compound & symmetry & system & method & result \\
\hline
Li4 Mo1 O5 & No. 79 & - & r²SCAN+U & heat of formation -2.2 eV atom⁻¹ \\
ordered Hf$_{0.5}$Ti$_{0.5}$Pd & No. 139 & (213) facet & r²SCAN & work function φ 3.8 eV \\
Cu3 O11 Ta3 Ti1 & No. 167 & - & r²SCAN+U & B$_0$ 216 GPa \\
La2Ru2Al2B & I4/mmm & - & GGA-PBEsol & heat of formation -0.5 eV atom⁻¹ \\
O6 Ta2 Zn1 & No. 146 & temperature: 300 & r²SCAN & c-axis κ$_{lat}$ at 300 K from first-principles Boltzmann transport (r²SCAN) 3.37 W/(m·K) \\
Be2SnGeP4 & I-4 & - & r²SCAN+rVV10 & modulus of elasticity in shear 62 GPa; Young's modulus 150 GPa \\
Li2CdAl4Te8 & C2 & start: r²SCAN & G0W0@r²SCAN & minimum over k of E$_c$(k) − E$_v$(k) in r2SCAN-based G0W0 2.91 eV; difference between the direct and fundamental band gaps (G0W0 from r2SCAN) 0.00 eV \\
sulvanite Cu3NbS4 & P-43m & - & r²SCAN & magnetization M 0.0 Bohr magnetons per atom \\
Au2 Pt1 Y1 & No. 59 & (021) facet & r²SCAN & surface energy γ 1.2 J/m^2 \\
Hf3 N8 Y4 & No. 213 & - & HSE & V/N 14 Å^3/atom \\
Ag1 Cd1 Te3 Zn1 & No. 164 & - & r²SCAN+rVV10 & heat of formation -0.3 eV atom⁻¹ \\
SrSmGaO4 & Pna21 & - & rev-vdW-DF2 & mass per unit volume 6.71 g/cc; decomposition energy (negative if stable) 36 meV atom⁻¹ \\